With PBEsol on HSE06 geometries, we obtain for B on Si's site next to N on Si's site in diamond cubic Si (Fd-3m) (charge -1, spin 1/2, about C3v symmetry, nucleus: Si with 4 Si at 2.36 to 2.39 Å, 8.16 Å from the atom with the most spin, mean of 6 alike) (remark: sensitive to the k-mesh; rough, as it's sensitive to the k-mesh; the isotropic part lacks core polarization) an isotropic hyperfine interaction with the ²⁹Si nucleus of -10.8 MHz and an anisotropic ²⁹Si hyperfine constant b (A∥ = a + 2b) of -0.21 MHz.
With r2SCAN on HSE06 geometries, we obtain for a pair made of a Si-site vacancy and substitutional P on the Si site in 4H-silicon carbide (No. 186) (4H polytype, charge -2, spin 1/2, on the hexagonal site of Si and the quasi-cubic site of Si, about C1 symmetry, nucleus: Si with 4 C at 1.83 to 1.90 Å, 1.83 Å from the atom with the most spin) (remark: the isotropic part lacks core polarization) an isotropic hyperfine interaction with the ²⁹Si nucleus of 31.4 MHz and an anisotropic ²⁹Si hyperfine constant b (A∥ = a + 2b) of 0.76 MHz.